Simulation summary

Cs3PdF5 [Cmcm]; r2SCAN+rVV10; magnetic moment per atom 0.0 μB per atom
Sr3NbON3 [R3m, no. 160]; r2SCAN+rVV10; magnetic moment per atom 0.0 μB per atom
K2BC3N3 [Fdd2, no. 43]; r2SCAN+rVV10; magnetic moment per atom 0.0 μB per atom
Pr6O7Se2 [P31m]; r²SCAN (remark: 4f moments left out); magnetic moment per atom 0.0 μB per atom
Li6Zr2Pt4Cd3 [I4/mmm, no. 139]; PBEsol; magnetic moment per atom 0.0 μB per atom
MgSiAsP [I2_12_12_1, no. 24]; r²SCAN; magnetic moment per atom 0.0 μB per atom
Li6Ca5In4Cl20 [P-3, no. 147]; r2SCAN+rVV10; magnetic moment per atom 0.0 μB per atom
TaTe3 [P2_1/m, no. 11]; optB86b-vdW; magnetic moment per atom 0.0 μB per atom